Compound; System; Functional; Remark; Result
pair of neutral Rh and La atoms in vacuum; lowest electronic state obtained, classical binary collision, repulsive part of the potential only, lanthanum on rhodium at rest, incident energy in the lab frame; scalar-relativistic r2SCAN; not checked against measurements; "nuclear stopping cross section per target atom at a projectile energy of 235 eV 567 eV Å²; nuclear stopping cross section per target atom at a projectile energy of 705 eV 1170 eV Å²; nuclear stopping cross section per target atom at a projectile energy of 2350 eV 2280 eV Å²; nuclear stopping cross section per target atom at a projectile energy of 7050 eV 3740 eV Å²"
pair of neutral K and Pt atoms in vacuum; lowest electronic state obtained, classical binary collision, repulsive part of the potential only, potassium on platinum at rest, incident energy in the lab frame; scalar-relativistic r2SCAN; not checked against measurements; "nuclear stopping cross section per target atom at a projectile energy of 120 eV 141 eV Å²; nuclear stopping cross section per target atom at a projectile energy of 360 eV 269 eV Å²; nuclear stopping cross section per target atom at a projectile energy of 1200 eV 501 eV Å²; nuclear stopping cross section per target atom at a projectile energy of 3601 eV 784 eV Å²"